Simulation summary

ordered AlAs₀.₅Sb₀.₅ in C222, #21, neutral point defect V_Sb (site 1 of 2), 24-atom cell, from the pure elements by r2SCAN (remark: doubtful: it includes the strain energy of another functional's geometry) => E_f 3.84 eV
NbW3S8 in Pmm2, neutral Li interstitial, 24-atom cell, from the pure elements by r²SCAN+D3(BJ)-ATM+SOC (remark: doubtful: it includes the strain energy of another functional's geometry) => E_f -2.07 eV
Ga5AlAs6 in P3m1, neutral Ga vacancy (site 2 of 5), 36-atom cell, from the pure elements by SevenNet-0 (machine-learned potential) => E_f 2.18 eV
SnGe7SSe7 in Pm, neutral Se vacancy (site 4 of 7), 32-atom cell, from the pure elements by rVV10 => E_f 1.51 eV
WSSe in Pm, #6, neutral point defect V_S (site 2 of 4), 24-atom cell, from the pure elements by r²SCAN+D3(BJ) => E_f 3.61 eV
aluminum sulfide (Al₂S₃) in R3̄c, #167, neutral point defect Fᵢ, 30-atom cell, Al-rich by PBEsol => E_f -0.45 eV
CaPbTi₂O₆ in P4mm, #99, neutral point defect Pb_Ti (site 1 of 2), 40-atom cell, from the pure elements by PBEsol => E_f 8.40 eV
GeSi₅ in P2/m, #10, neutral point defect Hᵢ, 24-atom cell, Si-rich by r2SCAN (remark: doubtful: it includes the strain energy of another functional's geometry) => E_f 1.51 eV
Sn₃GeSi₂N₈ in Pm, #6, neutral point defect V_Si (site 2 of 2), 28-atom cell, from the pure elements by SevenNet-0 (machine-learned potential) => E_f 10.16 eV
A15 Nb₃Pb, neutral point defect Hᵢ, 32-atom cell, Pb-rich by SCAN (remark: doubtful: it includes the strain energy of another functional's geometry) => E_f -0.23 eV
spinel zinc gallate, neutral point defect V_Zn, 28-atom cell, from the pure elements by WC (remark: doubtful: it includes the strain energy of another functional's geometry) => E_f 6.78 eV
NiCuAl in P3m1, #156, neutral point defect Nᵢ, 27-atom cell, from the pure elements by MS2 (remark: doubtful: it includes the strain energy of another functional's geometry) => E_f 0.70 eV
ordered GaSb₀.₂₅As₀.₇₅ in P4̄3m, #215, neutral point defect V_Ga, 32-atom cell, from the pure elements by MACE-MPA-0 (machine-learned potential) => E_f 1.55 eV
MgAl3B8 in Pmmm, neutral Al vacancy (site 2 of 2), 48-atom cell, from the pure elements by r2SCAN (remark: doubtful) => E_f 0.58 eV
Mg3Zn5O8 in Amm2, neutral O vacancy (site 5 of 5), 32-atom cell, from the pure elements by PBE (remark: doubtful: it includes the strain energy of another functional's geometry) => E_f 3.84 eV
Cr₃AlO₄Cl₄, neutral point defect V_O (next to 4 Cr) in a sheet, 24-atom cell, from the pure elements by LDA (remark: doubtful: it includes the strain energy of another functional's geometry) => E_f 5.32 eV